Computed values

Task: estimate the HSE result for AgLaOSe (#156).
Answer: calculated band gap 0.9 eV

Task: estimate the PBE+U result for GdPtTl (#62).
Answer: lattice constant a 7.234 Å, lattice constant b 4.491 Å and lattice constant c 8.667 Å

Q: What does r²SCAN give for CoGeW (#189) (FM)?
A: The density of states within about 0.4 eV of the Fermi level is 0.658 states/eV per atom, the spin polarisation near the Fermi level is -26.47 % and the largest spin moment on one atom is 1.157 μB.

Q: What does CHGNet 0.3.0 (machine-learned potential) give for L12 PtNi3 (Pm-3m)?
A: The volume is 12 Å³/atom.

Task: estimate the r²SCAN result for MgCr2S4 (Fd-3m).
Answer: calculated band gap 1.6 eV

Q: What does GGA-PBE give for Al2NP (#156)?
A: The formation energy is -0.8 eV/atom.

Q: What does GGA-PBEsol give for AlNbO4 (#115) (in the ScNbO4 lattice) (remark: doubtful)?
A: The hole mass (harmonic mean over directions) is 0.980 m_e.

Q: What does PET-OMat-S+D3(BJ) (machine-learned potential) give for C2InNb (#186)?
A: The lowest optical phonon at the zone centre (negative if imaginary) is 49.05 cm⁻¹.